Calculated properties

r²SCAN gives CN$_4$Si$_2$ [Aea2] (+1% [010] uniaxial strain, lateral dimensions fixed) a calculated energy gap of 4.92 eV.

HSE06 predicts that Lu$_2$NaNbO$_6$ [R3] (R3 configuration, 25% heteroatomic pairs) has a calculated energy gap of 5.16 eV.

HSE06 predicts that Co$_4$NNi$_4$ [I4/mmm] (under uniaxial strain of +1.2% in the [001] direction) has a calculated energy gap of 0.00 eV.

r2SCAN+rVV10 gives GeC [P3m1] (-2% biaxial strain in the (0001) plane) a calculated energy gap of 0.00 eV.

r2SCAN50 gives Li$_2$O$_8$Ti$_3$Zn [P2$_1$3] (under biaxial strain of +0.8% in the (001) plane) a calculated energy gap of 8.44 eV.

PBEsol predicts that TaCoP [Pnma] has a calculated energy gap of 0.00 eV.

DSH gives AlNaSe$_4$Si [I$\bar{4}$] a calculated energy gap of 4.74 eV.

SG4 gives NaIn3As2Se2 [P-4m2] a calculated energy gap of 0.29 eV.

r²SCAN predicts that Nb$_4$Ru$_5$Ta [P2/m] (at 2.5 gigapascals) has a calculated energy gap of 0.00 eV.

PBEsol predicts that GePt$_3$Sc [P4mm] has a calculated energy gap of 0.00 eV.

r²SCAN gives LuMoO4 [I41/amd] a calculated energy gap of 0.00 eV.

HSE06 predicts that Co5In2Ni [R3m] (+1% biaxial strain in the (10-10) plane) has a calculated energy gap of 0.00 eV.

r²SCAN gives V4TiC5 [R-3m] (at 3 GPa) a calculated energy gap of 0.00 eV.

LDA predicts that Ba$_3$Nb$_2$O$_9$Sr [P$\bar{3}$m1] (+2.25% shear deformation between [0001] and [11$\bar{2}$0]) has a calculated energy gap of 2.82 eV.

mTASK predicts that S$_6$SnTiZr [R3] has a calculated energy gap of 1.33 eV.

B3PW91 predicts that alpha-O$_7$Si$_2$Y$_2$ (+1% [001] uniaxial strain, lateral dimensions fixed) has a calculated energy gap of 6.82 eV.

PBEsol gives B$_2$Ni$_3$Pd [Fmm2] (under uniaxial strain of +2% in the [100] direction) a calculated energy gap of 0.00 eV.

LDA predicts that Cs$_2$Cu$_2$HfSe$_4$ [C222] has a calculated energy gap of 1.75 eV.

PBEsol predicts that Cd$_2$Pb$_2$S$_5$Sn [I4mm] (under biaxial strain of -1% in the (110) plane) has a calculated energy gap of 0.00 eV.

mBEEF gives Zn7STe6 [I-4m2] a calculated energy gap of 1.67 eV.

HSE06 gives BaNbO$_6$PbTi [I4/mmm] (at 1.5 gigapascals) a calculated energy gap of 0.00 eV.

GW (G₀W₀@r2SCAN) gives AgKO$_2$ [Pmmm] a calculated energy gap of 2.60 eV.

PBE0 predicts that Al$_2$Ba$_2$O$_5$ [P4/mmm] (at 20 gigapascals) has a calculated energy gap of 3.33 eV.

LDA gives AuInPdZr [F$\bar{4}$3m] (under biaxial strain of +1% in the (111) plane) a calculated energy gap of 0.00 eV.

B1WC gives CsK2MnSe4 [I-42m] (spins up-up-down) a calculated energy gap of 1.77 eV.

HSE06 gives GaHg$_2$NaS$_4$ [I$\bar{4}$2m] (under biaxial strain of +2.25% in the (001) plane) a calculated energy gap of 1.59 eV.

LDA predicts that Hf2CN4 [P-3m1] (+3% biaxial strain in the (0001) plane, other dimensions held) has a calculated energy gap of 2.32 eV.

r²SCAN gives BaFeO$_6$Os [P$\bar{3}$1m] a calculated energy gap of 0.00 eV.

HSE06 gives N$_4$TiVZr [Cmc2$_1$] a calculated energy gap of 0.00 eV.

LDA gives PbS [Amm2] ((001) biaxial strain, ε$_∥$ = +1.5%, ε$_⊥$ = 0) a calculated energy gap of 0.29 eV. As measured, unstrained PbS (Fm-3m) has a band gap of 0.4 eV (bulk).

r²SCAN gives GeO$_4$Sr$_2$ [Fddd] (under uniaxial strain of -0.8% in the [100] direction) a calculated energy gap of 4.12 eV.

PBEsol predicts that Ag$_2$Li$_2$S$_4$Ti [I$\bar{4}$2m] (+2% [001] uniaxial strain, lateral dimensions fixed) has a calculated energy gap of 1.76 eV.